First-principles data

When a Pca2_1 ZrO2 (011) slab in vacuum (8 cation layers) (polar axis along c, 2 O per surface replaced by 2 F each, per 38 Å² cell) is calculated with r²SCAN+rVV10 (remark: not checked against measurements; it may have no barrier to the lower form; only metastable), the mean bond length of F bound to 1 cation (at the polarization's positive face) is 1.89 Å, the mean Bader charge of F bound to 1 cation (at the polarization's positive face) is -0.66 e, the mean bond length of fluorine with 2 cation neighbours on the positively polarised face is 2.16 Å, the mean Bader charge qB of μ_2-F at the surface on the positive side of the polarization is -0.79 e, the mean bond length of fluorine with 3 cation neighbours on the positively polarised face is 2.26 Å and the mean Bader charge qB of μ_3-F at the surface on the positive side of the polarization is -0.78 e.
When an unsupported 8-cation-layer Hf0.5Zr0.5O2 (100) slab cleaved from the tetragonal P42/nmc phase (planes indexed in a 3.6 × 3.6 × 5.2 Å lattice, alternating hafnium and zirconium planes, 2 F replacing oxygen at each of 2 site(s) per 37 Å² per face) is calculated with r²SCAN+rVV10 (remark: not checked against measurements; it may have no barrier to the lower form; only metastable), the average bond distance of surface fluorine coordinated by 1 cation is 1.89 Å, the average net Bader charge of F with 1 cation neighbor at the surface is -0.66 e, the mean cation–F bond length for 3-coordinate F at the surface is 2.30 Å, the mean net Bader charge of surface F coordinated to 3 metal atoms is -0.78 e, the mean cation–O bond length for 3-coordinate O at the surface is 2.09 Å and the mean net Bader charge of surface O coordinated to 3 metal atoms is -1.29 e.